DFT results

adsorbed CCHCCHCHCC on Ru(0001) with preadsorbed O at 7.9 atoms/nm² (simulation cell of 1.02 nm² in the surface plane) was studied in rev-vdW-DF2, where its shortest bond from adsorbate C to surface Ru equals 1.96 Å and its longest C-C bond length within the adsorbate equals 1.45 Å.